Simulation summary

Formula, Symmetry, Case, Functional, Remark, Result
Ag1 Au2 Ni1, "Cm, no. 8", -, AM05, -, density of states within about 0.4 eV of the Fermi level 0.855 states/eV per atom
Mg1 N1 Zr3, "Pmmm, no. 47", -1.2% uniaxial strain parallel to [100], PET-OMAD-S (machine-learned potential), -, volume 18.3 Å³ per atom
S1 Se7 Ti1 Zr3, "P3m1, no. 156", -0.5% (0001) biaxial strain, r²SCAN+D3(BJ), -, calculated band gap 0.24 eV
Ca1 Ru1 Zn2, "P4/mmm, no. 123", -, PET-OMAD-S (machine-learned potential), -, lowest optical phonon at the zone centre (negative if imaginary) 145.6 cm⁻¹
SmLa2O4Br, P4/mmm, -, PBEsol, -, lowest optical phonon at the zone centre (negative if imaginary) 38.49 cm⁻¹
Ba1 O1, "P6_3/mmc, no. 194", under 2 GPa, PBEsol, -, lowest optical phonon at the zone centre (negative if imaginary) 73.52 cm⁻¹
Ag1 Li1 Y2, "P4/mmm, no. 123", -, r²SCAN, without LO-TO splitting, highest zone-center phonon frequency 333 cm⁻¹
Al1 C1 Ti1 W1, "P-3m1, no. 164", -, PBEsol, -, volume 13.2 Å³ per atom
Al1 Cu1 Hf1 Ni1, "F-43m, no. 216", -, MS-PBEl, -, formation energy -0.53 eV per atom
Ag3 K1 Se4 Zr1, "P-43m, no. 215", -, AM05, -, elastic constant C44 2.12 GPa; Poisson's ratio (Hill average) 0.426
Ag2 Bi2 K3 Rb1, "Pm, no. 6", -, LDA, -, calculated band gap 0.58 eV
Ba1 Ca1 Mo4 O8, "Amm2, no. 38", +3.6% uniaxial strain parallel to [001], PBEsol, -, volume 11.8 Å³ per atom
Cu4 Fe1 S4, "I-42m, no. 121", +3% uniaxial strain parallel to [001], PBEsol, without LO-TO splitting, highest zone-center phonon frequency 365 cm⁻¹
In1 Sn1, "P4/mmm, no. 123", under 2 GPa, PBEsol, -, lattice constant a 3.147 Å; lattice constant c 5.082 Å; density 7.702 g/cm³; mean distance to the nearest neighbour 3.147 Å; shortest distance from Sn to its first shell of neighbours 3.147 Å; longest distance from Sn to its first shell of neighbours 3.378 Å
Ga2 Sc1 Y1, "Amm2, no. 38", -, LDA, -, density of states within about 0.2 eV of the Fermi level 0.851 states/eV per atom; mean Fermi velocity 2.748 10⁵ m/s
Ga2 Se1 Te2, "Imm2, no. 44", -, PBEsol, -, lowest optical phonon at the zone centre (negative if imaginary) 44.53 cm⁻¹